[r²SCAN+rVV10 with HSE06 band edges] P63/mmc Ti2GaN(0001) on Fm-3m Na2O(111) (remark: this method failed a lab check: a barrier's change between two metals on one substrate): Schottky barrier to the conduction band = 2.39 eV, Schottky barrier to the valence band = 1.20 eV
[r²SCAN with HSE06 band edges] Ga contact on In2AsP(001) (remark: this method failed a lab check: a barrier's change between two contacts on one III–V crystal; this method failed a lab check: a barrier's change between two nitrides or other such compounds on Si or Ge): Schottky barrier to the conduction band = 0.0839 eV, Schottky barrier to the valence band = 0.667 eV
[r²SCAN+rVV10 with HSE06 band edges] LaRh(010) (Cmcm)/SrZn2As2(10-11) (P-3m1) Schottky contact (remark: this method failed a lab check: a barrier's change between two metals on one substrate): Schottky barrier to the conduction band = 0.982 eV, Schottky barrier to the valence band = 0.105 eV
[r²SCAN with HSE06 band edges] Mo3Si contact on BeTe(001) (remark: this method failed a lab check: a barrier's change between two contacts on one III–V crystal; this method failed a lab check: a barrier's change between two nitrides or other such compounds on Si or Ge): Schottky barrier to the conduction band = 1.94 eV, Schottky barrier to the valence band = 0.467 eV
[r²SCAN+rVV10 with HSE06 band edges] P21/m Pt6Si5(001) on R-3m B6As(01-12) (remark: this method failed a lab check: a barrier's change between two metals on one substrate): Schottky barrier to the conduction band = 1.56 eV, Schottky barrier to the valence band = 1.84 eV
[r²SCAN+rVV10 with HSE06 band edges] Pm-3m ScAl3(110) on R-3m BaSiF6(11-20) (remark: this method failed a lab check: a barrier's change between two metals on one substrate): Schottky barrier to the conduction band = 2.75 eV, Schottky barrier to the valence band = 7.57 eV
[r²SCAN+rVV10 with HSE06 band edges] Ti3AlN(110) (Pm-3m)/RbErS2(10-14) (R-3m) Schottky contact (remark: this method failed a lab check: a barrier's change between two metals on one substrate; 4f levels left out): Schottky barrier to the conduction band = 0.674 eV, Schottky barrier to the valence band = 2.49 eV
[r²SCAN with HSE06 band edges] Ta contact on Cd2SeTe(110) (remark: this method failed a lab check: a barrier's change between two contacts on one III–V crystal; this method failed a lab check: a barrier's change between two nitrides or other such compounds on Si or Ge): Schottky barrier to the conduction band = -0.356 eV, Schottky barrier to the valence band = 1.45 eV
[r²SCAN+rVV10 with HSE06 band edges] Bi(0001)/MgWO4(010) (wolframite structure) interface: Schottky barrier to the conduction band = 1.25 eV
[r²SCAN+rVV10 with HSE06 band edges] V6Si5(110) (Ibam)/HfGeO4(103) (I41/a) Schottky contact (remark: this method failed a lab check: a barrier's change between two metals on one substrate): Schottky barrier to the conduction band = 2.42 eV, Schottky barrier to the valence band = 3.82 eV
[r²SCAN+rVV10 with HSE06 band edges] Cr(110)/Sr-ended SrHfO3(101) (orthorhombic perovskite structure) interface: Schottky barrier to the conduction band = 1.83 eV
[r²SCAN with HSE06 band edges] Os contact on BeTe(110) (remark: this method failed a lab check: a barrier's change between two contacts on one III–V crystal; this method failed a lab check: a barrier's change between two nitrides or other such compounds on Si or Ge): Schottky barrier to the conduction band = 1.46 eV, Schottky barrier to the valence band = 0.949 eV
[r²SCAN+rVV10 with HSE06 band edges] Al(100) (Fm-3m)/SiB3(100) (Imma) Schottky contact (remark: this method failed a lab check: a barrier's change between two metals on one substrate): Schottky barrier to the conduction band = 0.785 eV, Schottky barrier to the valence band = 1.40 eV
[r²SCAN+rVV10 with HSE06 band edges] NbSe2(0001) (P63/mmc)/Si(110) (Fd-3m) Schottky contact, fit 3 (remark: this method failed a lab check: a barrier's change between two metals on one substrate): Schottky barrier to the conduction band = 0.173 eV, Schottky barrier to the valence band = 0.943 eV
[r²SCAN+rVV10 with HSE06 band edges] Au(110) (Fm-3m)/BaB2O4(11-20) (R3c) Schottky contact (remark: this method failed a lab check: a barrier's change between two metals on one substrate): Schottky barrier to the conduction band = 3.46 eV, Schottky barrier to the valence band = 3.26 eV
[r²SCAN+rVV10 with HSE06 band edges] Sb(0001)/Li2CO3(001) (zabuyelite structure) interface: Schottky barrier to the conduction band = 3.94 eV